| Formula | Symmetry | Case | observed | Theory | Result |
|---|---|---|---|---|---|
| Sc4Ni3Ru | P4/mmm | - | - | r2SCAN | B0 124 GPa |
| C8H10FeN4O6S2 | P-1 | - | - | r²SCAN+rVV10 | average Fe Bader charge 1.45 e; average C Bader charge 0.84 e; average O Bader charge -1.28 e; average N Bader charge -1.35 e; average H Bader charge 0.50 e; average S Bader charge -0.02 e |
| RhRuNbO6 | P-31c | - | - | r2SCAN | C11 366 GPa; C12 201 GPa; C13 203 GPa; C33 306 GPa; C44 153 GPa; C15 -34.5 GPa |
| Ca2Pd3ZnAs4 | P-4m2 | - | - | r2SCAN | calculated energy gap 0.0 eV |
| La2Pt3SnSi4 | P-4m2 | tin-119 Mössbauer spectra | - | r2SCAN | chemical isomer shift of tin relative to SnO2 or CaSnO3 1.82 mm/s; quadrupole splitting ΔEQ of Sn 1.42 mm/s; electric field gradient Vzz at Sn -17.2 ×10²¹ V/m²; EFG asymmetry (Sn) 0.00 |
| MgCu2In2 | P-3m1 | - | - | r2SCAN | unscreened intraband plasma energy 5.91 eV; minimum Drude plasma frequency over polarization directions 5.62 eV; lowest volume plasmon energy Ep 12.37 eV; solar absorptance at zero transmittance 38 %; fraction of daylight transmitted by a 10-nm-thick film 9 %; hyperbolic bandwidth 0.00 eV |
| NbSeSBr2 | P-1 | - | - | r²SCAN + SOC | VB spin splitting 0.00 meV; valence-band spin-splitting coefficient α 0.00 eV Å; conduction band spin-splitting energy 0.00 meV; coefficient α of the linear-in-k spin splitting in the conduction band 0.00 eV Å |
| Ba5Hg | C2/m | - | - | r2SCAN | Ba 5d contribution to N(EF) in states per eV per Ba atom 0.88; Hg 5d contribution to N(EF) in states per eV per Hg atom 0.016 |
| AgRhF4 | C2/c | - | - | r2SCAN | average Ag Bader charge 0.85 e; average Rh Bader charge 1.64 e; average F Bader charge -0.62 e |
| SrMg9Ir2 | I41/amd | - | - | r2SCAN | density of electronic states at εF 0.41 per eV per atom |
| monoclinic RuP4 | - | - | - | r²SCAN + SOC | VB spin splitting 0.00 meV; valence-band spin-splitting coefficient α 0.00 eV Å; conduction band spin-splitting energy 0.00 meV; coefficient α of the linear-in-k spin splitting in the conduction band 0.00 eV Å |
| NH4I3 | Pnma | - | formation enthalpy -216 kJ/mol, or -0.28 eV/atom (orthorhombic) | r²SCAN+rVV10 | formation enthalpy -0.4 eV per atom |